DFT results

| Crystal | Space group | Case | Method | Result |
|---|---|---|---|---|
| CaPdAl | Pbcm, No. 57 | - | r²SCAN | ρ_calc 4.61 g/cm³; signed distance to the hull of all other phases (positive above) -6 meV per atom; E_coh per atom 4.02 eV atom⁻¹; D(E_F) 0.38 per eV per atom |
| LiTaO2 | P6_3/mmc, No. 194 | interstitial Li (Li(i)) | r²SCAN | volume change on inserting one Li atom 7.3 Å3; net cell magnetic moment change ΔM for one added Li atom 0.00 μ_B |
| barium trisulfide (BaS3) | P-42_1m, No. 113 | (101) facet | the study of adsorption in HSE06+D4 (starting from r²SCAN+rVV10's structures) | adsorption energy ΔE_H calculated with HSE06+D4 0.29 eV |
| Ag18Bi5RhSe18 | P1 | - | r²SCAN+rVV10 | ρ_calc 7.74 g/cm³; signed distance to the hull of all other phases (positive above) 87 meV per atom; E_coh per atom 3.12 eV atom⁻¹ |